1. NO₂Zr₅ [#15], (110) face, thickness t = 9.8 Å: r2SCAN meta-GGA DOS near E_F (about ±0.2 eV) 0.620 states/eV per atom
2. Pt₆ScZn [#123], Mg_Zn, 1/4 substitution: HSE06 hybrid DFT substitutional energy -0.89 eV
3. Cr2AlC [R3m], Ti substituting for Cr (site 2 of 2), 1 in 14: r2SCAN meta-GGA unit-cell parameter a 2.834 Å, c-axis length 19.13 Å, ⟨d_NN⟩ (dopant site, 3-fold coordination) 2.056 Å, change in cell volume per atom 1.576 %
4. Al₅HfNi [#123], V_Ni×, 28-atom supercell, referenced to the pure elements: vdW-DF2 (remark: doubtful: it includes the strain energy of another functional's geometry) formation energy 1.73 eV
5. CuGe₄La₂Ni [#5]: r2SCAN meta-GGA unit-cell parameter a 4.349 Å, unit cell dimension b 17.02 Å, c-axis length 4.256 Å
6. InLaNi [#157], Mg_In, 1/9 substitution: MACE-MPA-0 (machine-learned potential) substitutional energy 0.58 eV
7. Ag₄Fe₂SSe₇Sn₂ [#6]: r2SCAN meta-GGA (remark: not the ground state) magnetic moment 0.50 μB per atom
8. Ge11Si [P-4m2]: DFT (PBEsol) calculated E_LUMO − E_HOMO 0.134 eV